DFT results

We ran r2SCAN+rVV10 on a Si dangling bond (backed by two Si and one O) near the interface of HfO2 on Si(001) (0.4 Å into the Si from interface 1, the upper (001) face of Si against HfO2, total charge 0, reaction: Si• + H2O → Si-OH + H) (remark: one path at one site in one model; the released atom ends up bonded, not free; HSE06 and r2SCAN have different tops; not checked against measurements) and found that its energy of the transition state relative to the neutral dangling bond alone and H2O in the gas is 0.70 eV.

We ran DFT-r2SCAN on a Ga dangling bond (backed by three N) near the interface of SiO2 on the polar faces of Al0.25Ga0.75N (0.6 Å into the Al0.25Ga0.75N from interface 1, the metal face, (0001), of Al0.25Ga0.75N against SiO2, total charge 0, reaction: among the atoms of Ga• + H2O, a step that breaks Ga-O and O-H and forms Al-O, Ga-H, Ga-O and Ga-O) (remark: one path at one site in one model; a more direct path may be much lower; may include a change elsewhere in the stack; not checked against measurements) and found that its energy of the transition state relative to the neutral dangling bond alone and H2O in the gas is 0.09 eV.

We ran DFT-r2SCAN on a threefold-coordinated Si atom with one dangling bond and three Si neighbours, near the interface between SiO₂ and Si(001) (model no. 3) (0.8 Å into the Si from interface 2, total charge 0, reaction: Si• + H2O → Si-OH + H) (remark: one path at one site in one model; the bonds that change differ from those named; the released atom ends up bonded, not free; an end point may not be fully relaxed; not checked against measurements) and found that its energy of the transition state relative to the neutral dangling bond alone and H2O in the gas is 0.78 eV.

We ran DFT-r2SCAN on a near-interface Si dangling bond with three O back-bonds at SiO₂/Si-strained Si₀.₇₅Ge₀.₂₅(001) (3.6 Å into the amorphous SiO2 from interface 2, total charge 0, reaction: Si• + H2O → Si-OH + H) (remark: one path at one site in one model; the bonds that change differ from those named; the released atom ends up bonded, not free; more than one step, with one saddle converged; not checked against measurements) and found that its energy of the transition state relative to the neutral dangling bond alone and H2O in the gas is 0.08 eV.